{"formula": "TlMnAcBr6", "sg": "P-31c", "xc": "r²SCAN+U+rVV10", "total magnetic moment per atom [μB/atom]": 0.00}
{"formula": "MgAg3Au4", "sg": "I4/mmm", "xc": "r2SCAN", "Vzz(Mg) [×10²¹ V/m²]": -0.28, "asymmetry parameter of the electric field gradient at Mg": 0.00, "Mg NQCC (absolute value) [MHz]": 1.34, "highest Mg NQR frequency [MHz]": 0.401}
{"formula": "Ti3Nb2MoB4", "sg": "Amm2", "xc": "r2SCAN", "Mo NQCC (absolute value) [MHz]": 1.70, "highest Mo NQR frequency [MHz]": 0.462}
{"formula": "ordered HfPdAgIn0.5Al0.5", "sg": "P-4m2", "xc": "r2SCAN", "reflectance at 450 nm [%]": 40, "reflectance at 550 nm [%]": 40, "reflectance at 633 nm [%]": 52, "reflectance at 650 nm [%]": 53}